Task: estimate the HSE06 result for Ta2CO (P3m1).
Answer: frequency of the lowest Γ-point optical mode (negative values denote imaginary frequencies) 109.0 cm^-1

Q: What does HSEsol give for YPt3P (P4mm) (-2% biaxial strain parallel to (001))?
A: The frequency of the lowest Γ-point optical mode (negative values denote imaginary frequencies) is 85.69 cm^-1.

Task: estimate the r²SCAN result for Rb4HCl3 (Cmmm) (P = 2 GPa).
Answer: frequency of the lowest Γ-point optical mode (negative values denote imaginary frequencies) 34.07 cm^-1, average ε∞ 2.420 and long-wavelength index of refraction (isotropic average) 1.556

Task: estimate the HSE06 result for Au3Cu5 (Cmmm).
Answer: frequency of the lowest Γ-point optical mode (negative values denote imaginary frequencies) 66.31 cm^-1

Task: estimate the MACE-MPA-0 (machine-learned potential) result for La4Mg3Ga (R-3m) (under uniaxial strain of +1.5% in the [1-100] direction).
Answer: frequency of the lowest Γ-point optical mode (negative values denote imaginary frequencies) 57.09 cm^-1

Task: estimate the PBEsol result for In4Ga3Sb3As4 (R3m).
Answer: frequency of the lowest Γ-point optical mode (negative values denote imaginary frequencies) 22.77 cm^-1

Q: What does MACE-MPA-0 (machine-learned potential) give for Al4NPBi2 (Pm) (remark: doubtful: it relaxed to a cell whose proportions differ from the given one's by over 8%)?
A: The frequency of the lowest Γ-point optical mode (negative values denote imaginary frequencies) is 36.05 cm^-1.

Task: estimate the r²SCAN result for Ti2FeIr2PdAl2 (P-4m2) (-1% biaxial strain in the (001) plane).
Answer: frequency of the lowest Γ-point optical mode (negative values denote imaginary frequencies) 110.9 cm^-1